An O atom (bonded to 1 In, 1 Ga and 1 Zn; 2.05 Å from the defect) at interstitial H (charge +1; as a hydroxyl; nearest metals Ga at 2.4 Å, In at 2.7 Å, Ga at 2.8 Å, Zn at 2.9 Å and In at 3.5 Å) in InGaZnO4 (amorphous, low density, 5.53 g/cm³) was studied in LAK on r2SCAN geometries (remark: such values missed their lab check; a learned potential made the glass; the sign means little, as η is near 1), where its quadrupole coupling C_Q of ¹⁷O equals -3.72 MHz.
a Ti monomer on bare GaN(10-10) was studied in DFT (PBEsol) (remark: the same calculation in r2SCAN+rVV10 missed its lab check on metal adatoms; the adatom is metastable, as it's lower once it enters or rearranges the surface), where its adsorption energy from the free atom (negative if bound) equals -4.958 eV.
Within BEEF-vdW on rev-vdW-DF2 geometries, an ordered monolayer of the phosphonic acid C6H7O3P (R-PO(OH)2 → RPO3* + H2, R = phenyl) on clean Cu(111) (remark: this kind of calculation missed its lab check; at one density or more, includes a rearrangement of the surface; at one density or more, without spin, though the layer may be magnetic) is found to have a packing density with the lowest energy per molecule (out of 3.64, 4.55 and 5.21) of 4.55 molecules/nm².
Within LAK on r2SCAN geometries, an O atom (bonded to 1 In, 1 Ga and 1 Zn at 1.87 to 2.22 Å) in a-In–Ga–Zn–O with cation ratio In:Ga:Zn = 2:1:3 (pristine structure from quench run 2) (remark: such values missed their lab check; a learned potential made the glass) is found to have a quadrupole coupling C_Q of ¹⁷O of 4.05 MHz.
Within rev-vdW-DF2, an adlayer of AlCl on Co(0001) (0.85 nm² cell) (remark: not checked against measurements) is found to have a mean adsorption energy per adsorbate (negative if bound) (1.2 per nm²) of -2.66 eV, a mean adsorption energy per adsorbate (negative if bound) (5.9 per nm²) of -2.81 eV, a mean adsorption energy per adsorbate (negative if bound) (7.1 per nm²) of -2.83 eV, a mean adsorption energy per adsorbate (negative if bound) (8.2 per nm²) of -2.83 eV, a mean adsorption energy per adsorbate (negative if bound) (9.4 per nm²) of -2.83 eV and a mean adsorption energy per adsorbate (negative if bound) (10.6 per nm²) of -2.64 eV.
the gas-phase reaction InH3 + H2S → InH2(SH) + H2 was studied in r2SCAN-D4//PBE0-D3(BJ) (remark: not checked against measurements), where its reaction enthalpy at 298 K equals -90.1 kJ/mol.
The band of the symmetric N-H stretch of NH2 bonded to Hf and Si (one mode per cell) at the reacting site after the step N-H* + HfCl4 → N-HfCl3* + HCl on alpha-cristobalite SiO2 (101) surface carrying 4.9 × 10¹⁴ NH2/cm² (cell covering 1.6 square nanometres) was studied in HSE06-D3(BJ) (remark: not checked against measurements; one of several forms of this termination; the product may have lower forms), where its infrared intensity (per cell, field normal to the surface) equals 2.0 km/mol.
Within rev-vdW-DF2, the decomposition of *HCOOH to *HCO and *OH on CO-modified Rh(111) (CO coverage 6.0 nm⁻²) (1.01 nm² of surface per periodic cell) (remark: this method missed its lab check on clean surfaces' barriers; the barrier may be too high, as the path starts above the reactants' lowest state) is found to have an activation barrier from the adsorbed reactant of 0.78 eV and a reverse activation barrier from the separately adsorbed products of 0.62 eV.
Within scalar-relativistic CCSD(T), an isolated neutral N–Se atom pair (lowest state found, E(AB) − E(A) − E(B)) (remark: not checked against measurements) is found to have an interaction energy (0.4 Å apart) of 955.6 eV, an interaction energy (0.45 Å apart) of 683.7 eV, an interaction energy (0.5 Å apart) of 501.3 eV, an interaction energy (0.7 Å apart) of 174.7 eV, an interaction energy (0.8 Å apart) of 106.9 eV and an interaction energy (0.9 Å apart) of 62.72 eV.
Within harmonic transition-state theory on optB88-vdW//rev-vdW-DF2, Al(CH3)2Cl2(ads) → Al(CH3)Cl2(ads) + CH3(ads) on Al-terminated theta-CuAl2(001) (remark: the same calculation in rev-vdW-DF2 missed its lab check on barriers) is found to have a log10 of the forward rate constant in s⁻¹ (200 °C) of 5.0, a log10 of the forward rate constant in s⁻¹ (300 °C) of 6.2, a log10 of the forward rate constant in s⁻¹ (400 °C) of 7.0 and a log10 of the backward rate constant in s⁻¹ (300 °C, per site at unit coverages) of 4.2.
An In atom (bonded to 6 O; 2.70 Å from the defect) at interstitial H (charge -1; as H on metal; nearest metals Ga at 1.6 Å, Zn at 2.0 Å, In at 2.7 Å, Zn at 3.0 Å and Zn at 3.3 Å) in a-In–Ga–Zn–O with cation ratio In:Ga:Zn = 4:2:3 was studied in HSE06 on r2SCAN geometries (remark: such values missed their lab check, which had only other elements; a learned potential made the glass; usually not the lowest form at this charge), where its quadrupole coupling C_Q of ¹¹⁵In equals 239 MHz.
The etch step (*Ge)SiI3 + I2(g) → *GeI + SiI4(g) (I2 breaking the last Si-Ge back bond) on H-Ge(111) surface with each top Ge atom singly terminated (computational cell spanning 1.25 nm² in the surface plane) was studied in r2SCAN+rVV10, where its length of the new Ge-I bond in the product equals 2.57 Å.
Within CCSD(T)//ωB97X-D3(BJ), the gas-phase dissociation PdOCl → PdCl + O (remark: not checked against measurements) is found to have a bond dissociation energy at 0 K of 2.57 eV.
SiI2N(C(CH3)(NCH3))(CH3)* → Me-amd* + SiI2* on the Ni/Si-terminated NiSi(111) surface (Me-amd: N,N'-dimethylacetamidinate) was studied in harmonic transition-state theory on r2SCAN+rVV10//rev-vdW-DF2 (remark: the same calculation in rev-vdW-DF2 missed its lab check on barriers; the surface itself rearranges; a bond is so stretched that an adsorbate may be little more than its pieces; only an estimate, as no saddle converged), where its log10 of the backward rate constant in s⁻¹ (300 °C, per site at unit coverages) equals 1.3.
A C atom (bonded to 3 H and N; one of 2 alike) of intact adsorbed HNMe2 on F–Si(100)(2×1) with one Si–F bond per dimer atom (coverage 0.85 × 10¹⁴ cm⁻²) was studied in HSE06 ΔSCF on r2SCAN+rVV10 geometries, where its core-level C 1s binding energy (from the vacuum level of the adsorbate-free surface, calibrated to one measured line) equals 291.86 eV.
The 90° Shockley partial dislocation in InAs (F-43m) (Burgers vector 1/6⟨112⟩, line along ⟨110⟩, glide plane (111), core structure: glide set, with the single-period reconstruction, dipole array with cores 21 Å apart) was studied in r2SCAN meta-GGA (remark: this method missed its lab check; a filled level lies in the conduction band, which a lone core would probably empty), where its core energy above that of the lowest structure in r2SCAN (mean of the As and In cores) equals 0.025 eV/Å.